First-principles data

2H-molybdenum ditelluride, Ir_Mo defect, substitution level 1/8
functional: HSE
calculated HOMO-LUMO gap: 0.000 eV

Mg2SiO4 in Cmc21, Ta substituting for Mg (4-fold site), 1 in 12
functional: DD-r2SCANH
calculated HOMO-LUMO gap: 4.642 eV
net μ_spin per cell: 1 μB
highest spin moment of any atom: 0.774 μB

Ga3InTeSe3 in P1, As_Se defect (site 6 of 6), substitution level 1/12
functional: BEEF-vdW
remark: doubtful: the moment doesn't fit the electron count, so bands are partly filled on this k-mesh
calculated HOMO-LUMO gap: 0.000 eV

Sn2Zn2NAs3 in C2
functional: vdW-DF3-opt1
calculated HOMO-LUMO gap: 0.000 eV

Fe2KRbSe4 in C2, Sb_Se defect (5-fold site), substitution level 1/16
functional: HSE
calculated HOMO-LUMO gap: 0.942 eV
net μ_spin per cell: 1 μB
highest spin moment of any atom: 3.735 μB

NbCrSr2O6 in C2/m, N_O defect (5-fold site), substitution level 1/18
functional: HSE
remark: not the ground state
calculated HOMO-LUMO gap: 1.366 eV
net μ_spin per cell: 8 μB
highest spin moment of any atom: 2.786 μB

Ga4In2PAs5 in P3m1, Pb_In defect (next to 1 As and 3 P), 25% Pb-doped
functional: HSE12s
remark: doubtful: the cell isn't fully relaxed
calculated HOMO-LUMO gap: 0.000 eV
net μ_spin per cell: 1 μB
highest spin moment of any atom: 0.223 μB

Hg7Se3Te4 in Cm, neutral V_Se defect (site 1 of 3), supercell size: 42 atoms
functional: WC
calculated HOMO-LUMO gap: 0.000 eV

lutetium pyrosilicate in C2/m, Rh_Si defect, 25% Rh-doped
functional: GGA-PBEsol
calculated HOMO-LUMO gap: 0.569 eV

zinc-blende mercury selenide in F-43m, Si_Hg defect, substitution level 1/16
functional: HSE
calculated HOMO-LUMO gap: 0.000 eV

CuLaO3 in P2_1/c, neutral V_O defect (site 3 of 3), supercell size: 40 atoms
functional: HSE
calculated HOMO-LUMO gap: 1.477 eV

ZrHf3Se5Te3 in P1, Ti_Hf defect (next to 4 Se and 2 Te), substitution level 1/6
functional: HISS
calculated HOMO-LUMO gap: 0.174 eV

NiCoLa2O6 in R-3
functional: N12-SX
calculated HOMO-LUMO gap: 0.000 eV
highest spin moment of any atom: 1.046 μB

Sn6GeSi5 in P3m1, neutral V_Sn defect (site 5 of 6), supercell size: 36 atoms
functional: GGA-PBEsol
calculated HOMO-LUMO gap: 0.000 eV

orthorhombic lanthanum tantalate, Sn_Ta defect, substitution level 1/4
functional: PBE0-1/3
calculated HOMO-LUMO gap: 3.991 eV
net μ_spin per cell: 1 μB
highest spin moment of any atom: 0.822 μB

PtSrBa in F-43m
functional: rev-vdW-DF2
calculated HOMO-LUMO gap: 0.000 eV